{"compound": "orthorhombic ordered Li4Sn0.5Si0.5O4", "space_group": "Amm2, no. 38", "method": "DFT (PBEsol)", "me* [m_0]": 0.65}
{"compound": "Cd3Mg3S2Te4", "space_group": "Pm", "method": "DFT (PBEsol)", "me* [m_0]": 0.15}